| formula | system | theory | remark | result |
|---|---|---|---|---|
| otherwise H-covered GaN(0001) | reaction SiH4(g) + NH2* → NH(SiH3)* + H2(g) (exchange with a surface group; the two bonds swap partners) at a surface Ga atom, H on three top atoms in four, a neighbouring Ga bears H, 1.05 nm² cell | HSE06-D3(BJ)//r²SCAN+rVV10 | not checked against measurements; the surface rearranged as it relaxed | binding energy before reaction (negative if bound) -0.68 eV; E_rxn (separated products vs. separated reactants) -0.61 eV; reaction energy from separated reactants to adsorbed products, before desorption -0.87 eV; desorption energy of the gas-phase product 0.25 eV |
| clean W(110) | C atom (in C3H7Si; bonded to 3 H and C) of reacted Si(nPr)Cl3 (split into C3H7Si (on W) and 3 × Cl (on W)), surface coverage 0.88 nm⁻² | r²SCAN on r²SCAN+rVV10 geometries | other products may be lower | ground-state partial charge on C from Bader analysis 0.00 e |
| CH3C(CH2)OH(a) → CH2C(CH2)OH(a) + H(a) on the Cu(111) facet | - | harmonic transition-state theory on RPBE//rev-vdW-DF2 | - | log10 of the reverse rate coefficient in s⁻¹ per surface site at 300 °C, for unit coverages of the reacting species 7.5; log10 of the probability of reaction per surface impingement from the gas at 300 °C -17.4 |
| Si(OH)3–OSi(OH)3 + H2O (aqueous Si–O cleavage, SiO2 cluster model) | neat H₂O, associative path, 3 added explicit H₂O | PBE0-D3(BJ)/SMD//B3LYP-D4 | this method missed its lab check; the change with temperature is unreliable | log10 of the reaction rate per bond in 1/s from the Eyring equation for pure water at 80 °C 0.5; log10 of the reaction rate per bond in 1/s from the Eyring equation for pure water at 160 °C 0.8 |
| amorphous SiO2 bearing 4.1 OH groups per square nanometer | C atom (in C2H4; bonded to 2 H and C, and to Si of the surface) of reacted C2H4 (inserted into a surface Si-O bond), surface coverage 0.69 nm⁻² | r²SCAN ΔSCF on r²SCAN+rVV10 geometries | not checked against measurements; one small patch, and a learned potential made the glass; the surface is metastable, as it has a lower form; other products may be lower | BE(C 1s) − BE(C 1s, C bonded to 2 H and C in C2H4 gas) -0.43 eV; initial-state contribution to the C 1s core-level shift relative to C bonded to 2 H and C in gas-phase C2H4 0.68 eV; C 1s BE shift due to final-state effects (ref. C bound to 2 H and C in C2H4 vapour) -1.11 eV |
| gas-phase ion-pair formation e⁻ + SnMe(NH2)3 → SnMe(NH2)2⁺ + NH2⁻ + e⁻ | - | B2GP-PLYP-D3(BJ)//ωB97X-D3(BJ) | not checked against measurements | minimum energy thermochemically required for the reaction at 0 K 8.76 eV |
| bare C54-phase TiSi2(001) | bis(acetylacetonato)dicarbonylruthenium adsorbed, 1.57 nm² supercell | transition-state theory on r²SCAN+rVV10 | not checked against measurements; a lower, reacted state exists; includes a rearrangement of the surface; the adsorbed molecule has a nearly broken bond; the slab has a lower form | E_a(molecular desorption, 250 °C) in the Arrhenius rate law 4.55 eV; log10 A (s⁻¹), molecular desorption, 250 °C 22.3; log10(k_des/s⁻¹) for molecular desorption at 150 °C -31.9; log10(k_des/s⁻¹) for molecular desorption at 250 °C -21.5; log10(k_des/s⁻¹) for molecular desorption at 350 °C -14.5; log10(k_des/s⁻¹) for molecular desorption at 450 °C -9.5 |
| β-Si3N4(0001) with 6.0 NH2 and 6.0 NH per nm² | reaction N-BCl2* + N2H4 → N-BCl(NHNH2)* + HCl (co-reactant's ligand exchange; following N-H* + BCl3 → N-BCl2* + HCl; the grafted B is bonded to one NH of the surface), 1.50 nm² cell | transition-state theory on HSE06-D3(BJ)//r²SCAN+rVV10 | r2SCAN+rVV10 missed its lab check on barriers; the products lie above the transition state | log10(rate/s⁻¹) per free site from the gas at 1 Torr, 200 °C 4.9; log10(rate/s⁻¹) per free site from the gas at 1 Torr, 300 °C 4.1; log10(rate/s⁻¹) per free site from the gas at 1 Torr, 400 °C 3.6; log10 of the rate constant in s⁻¹ from the adsorbed state at 100 °C 5.2; log10 of the rate constant in s⁻¹ from the adsorbed state at 200 °C 6.9; log10 of the rate constant in s⁻¹ from the adsorbed state at 300 °C 8.0 |
| amorphous Al2O3 surface bearing 7.2 OH groups per nm² | reaction [C5H7O2]* + Mo(C6H6)2 → [C5H7O2]Mo(C6H6)* + C6H6 at a full inhibitor layer of acetylacetone (enol) (bound by Hacac + OH* → C5H7O2* + H2O; 3.6 per nm²), 1.11 nm² supercell | HSE06-D3(BJ)//r²SCAN+rVV10 | not checked against measurements; a structure isn't fully relaxed; from a constrained structure, not a true saddle; one patch of a glass that a learned potential made; the slab has a lower form; the top may be a constrained point on the way into the layer; the true top may be higher | apparent barrier (transition state vs. separated reactants) 1.50 eV |
| Hf-substituted wurtzite AlN (cation-site fraction 6.25%) with compensating cation vacancies (cation-site fraction 2.08%) | (0001) film, biaxial strain ε = +2%, one quasi-random cation arrangement in an Al44Hf3N48 cell | r²SCAN+rVV10 | this method missed its lab check | squared thickness-mode coupling factor k_t² 16.6 % |
| the gas-phase dissociative electron attachment e⁻ + IrCp(CO)(NCMe) → IrCp(NCMe)⁻ + CO | NCMe: acetonitrile | ωB97M-V//ωB97X-D3(BJ) | not checked against measurements | minimum energy thermochemically required for the reaction at 0 K 1.95 eV |
| amorphous Ta2O5 with 4.7 OH per nm² | reaction Hf(OtBu)4 → Hf(OtBu)3* + OtBu* (Hf(OtBu)4 = tetrakis(tert-butoxo)hafnium), 1.27 nm² cell | r²SCAN+rVV10 | crowded by its periodic images; one patch of a glass that a learned potential made; the slab has a lower form | net Bader charge of the reacting Ta atom at the TS 3.03 e; net Bader charge of the reacting Hf atom at the TS 2.66 e |